Calculations on cluster of 3 Sb atoms on Mo(110) (lowest heaped or upright form) with r2SCAN+rVV10 yield a shortest Sb-Sb internuclear distance in the cluster of 2.76 angstrom, a nearest-neighbor distance to a surface Mo atom of 2.66 angstrom, a net Bader charge of the cluster of -0.69 e, a net spin magnetisation of the cluster by Hirshfeld partitioning of 0.0 μB and an E_adh (vs. isolated cluster at its as-adsorbed geometry, positive if bound) of 6.56 eV.
With DFT (PBEsol), we obtain for an adsorbed antimony cluster of 6 atoms on clean distorted cubic TaN(100) (lowest flat-lying form) (remark: a soft, vacancy-free slab, unlike the real crystal) a shortest Sb-Sb internuclear distance in the cluster of 2.85 angstrom, a nearest-neighbor distance to a surface Ta atom of 2.83 angstrom, a net Bader charge of the cluster of -1.36 e, a net spin magnetisation of the cluster by Hirshfeld partitioning of 0.0 μB and an E_adh (vs. isolated cluster at its as-adsorbed geometry, positive if bound) of 10.24 eV.
Calculations on cluster of 3 Sb atoms on Ru(0001) (lowest flat-lying form) with r2SCAN+rVV10 yield a shortest Sb-Sb internuclear distance in the cluster of 3.36 angstrom, a nearest-neighbor distance to a surface Ru atom of 2.62 angstrom, a net Bader charge of the cluster of 0.56 e, a net spin magnetisation of the cluster by Hirshfeld partitioning of 0.0 μB and an E_adh (vs. isolated cluster at its as-adsorbed geometry, positive if bound) of 12.05 eV.
Calculations on a supported cluster of 3 antimony atoms on bare β-Mo₂N(001) (lowest flat-lying form) with DFT (PBEsol) yield a shortest Sb-Sb internuclear distance in the cluster of 3.39 angstrom, a nearest-neighbor distance to a surface N atom of 2.35 angstrom, a net Bader charge of the cluster of -0.43 e, a net spin magnetisation of the cluster by Hirshfeld partitioning of 0.0 μB and an E_adh (vs. isolated cluster at its as-adsorbed geometry, positive if bound) of 10.28 eV.